First-principles data

MoZn3 (space group P4/mmm, no. 123); DFT-r2SCAN; ρ_calc 8.479 g/cm³; average nearest-neighbour interatomic distance 2.659 angstrom; lattice constant a 2.659 angstrom; cell parameter along the c axis 8.091 angstrom; average distance from the Mo site to its 12 nearest neighbors 2.750 angstrom
Sr4SbTe2Cl (space group I4/mmm, no. 139), +2.4% biaxial strain in the (100) plane; SevenNet-0+D3(BJ) (machine-learned potential); average volume per atom 36.7 Å³/atom
BaPd2Sn (space group R-3m, no. 166); MACE-MPA-0 (machine-learned potential); average volume per atom 26.8 Å³/atom
Zn4SnSe5 (space group I4/mmm, no. 139), on the lattice of Cd4SnSe5; DFT-r2SCAN (remark: without LO-TO splitting); ω_max(Γ) 182 cm^-1
Zn3BeN2O (space group P4/mmm); SevenNet-0 (machine-learned potential) (remark: without LO-TO splitting); ω_max(Γ) 1162 cm^-1
Li2Pb2S3 (space group C2/m); rVV10 (remark: doubtful: it includes the strain energy of another functional's geometry); E_form -0.98 eV per atom
MnGa (space group Pm-3m); PET-OMat-S (machine-learned potential); average volume per atom 13.4 Å³/atom
Nb2Mn3Si (space group R-3m, no. 166); MACE-MPA-0 (machine-learned potential); shear modulus (VRH average) 73.61 GPa; Young's modulus (Voigt–Reuss–Hill average) 194.9 GPa; elastic stiffness coefficient c11 301.3 GPa; elastic stiffness coefficient c12 159.5 GPa; elastic stiffness coefficient c13 111.2 GPa; elastic stiffness coefficient c33 300.2 GPa